Calculated properties

Interstitial H neighboring a vacancy in C (space group Fd-3m) (total magnetization (μB): 0 for q = +1, 1 for q = 0) was studied in DD-r²SCAN (remark: may be a broken-symmetry spin state; such values missed their lab check), where its emission width at 0 K (electron capture at charge +1) equals 0.30 eV and its emission width at 0 K (hole capture at charge 0) equals 0.24 eV.
Within ωB97M-V//ωB97X-D3(BJ), the gas-phase dissociation SbCl3(NHMe2)⁺ (in loosely held pieces) → SbCl2(NHMe2) + Cl⁺ (remark: not checked against measurements) is found to have a dissociation energy at 0 K of 8.37 eV.
(10-10) cleavage through a layer of substitutional B on N sites in TaN (tantalum nitride) (space group P-6m2) (WC-type lattice, B density 2.95 nm⁻² or 1 in 4 primitive plane cells, charge-neutral cell, cut between atomic layers 1.70 Å apart, exposing N on one side and Ta on the other) was studied in r2SCAN (remark: not checked against measurements; r2SCAN probably overstates the clean faces' magnetism; the guest affects this cut only indirectly), where its change in the rigid work of separation per B atom (from the pure crystal's) equals -1.65 eV, its peak traction (in rigid separation) equals 52.0 GPa and its relative change in the peak traction (from the pure crystal's) equals -17.3 %.
SiH2I2 adsorbed on the Si-terminated (011) surface of MnP-type RhSi (axes b < a < c) with 8.2 I per nm² adsorbed beforehand (slab cell with a surface area of 1.58 nm²) was studied in rev-vdW-DF2 (remark: this method missed its lab check on clean surfaces; an adsorbed state may be short-lived; it may split as it lands; it binds differently on the clean surface), where its change in adsorption energy from the clean surface (positive if weaker) equals 0.24 eV.
Within r²SCAN + one-dimensional multiphonon theory with HSE06 coupling, interstitial H neighboring a Si-on-N antisite defect in β-N4Si3 (N site type: 3 × Si at mean 1.74 Å, spin polarization 0 μB at q = 0 and 1 μB at q = -1) (remark: one charge is never the lowest (negative U); one vibration describes it poorly; other routes probably dominate; such values missed their lab check badly, and real capture can be far faster) is found to have a direct multiphonon capture cross-section at 300 K (electron capture at charge 0) of 4.4e-18 cm².
Within DD-PBE0 on HSE06 geometries, Hf on La's site next to Zr on La's site in hexagonal La2O3 (space group P-3m1) (charge +1, spin 1/2, about Cs symmetry, nucleus: La with 7 O at 2.38 to 2.89 Å, 3.49 Å from the atom with the most spin, mean of 2 alike) (remark: this charge is never the stable one) is found to have a net spin on the atom (in its Voronoi cell) of 0.099 electrons.
Within r²SCAN on HSE06 geometries, interstitial H neighboring Ti on the Mg site in rock-salt MgO (charge 0, spin 1/2, about Cs symmetry, nucleus: Ti with 1 H at 1.62 Å and 6 O at 2.15 to 2.18 Å, part of the defect and with the most spin) (remark: transition-metal guests' couplings missed their lab check; much of the isotropic part may be the PAW potential's error; the orbital term is left out, and may be large; in a test radical the isotropic part was over 25% off the all-electron value) is found to have an isotropic ⁴⁷Ti hyperfine coupling a of 27.8 MHz.
the gas-phase dissociative electron attachment e⁻ + SiCl3(hfac) → SiCl2(hfac)⁻ + Cl (hfac: hexafluoroacetylacetonato) was studied in ωB97M-V//ωB97X-D3(BJ) (remark: not checked against measurements), where its thermochemical threshold energy at 0 K equals 0.24 eV.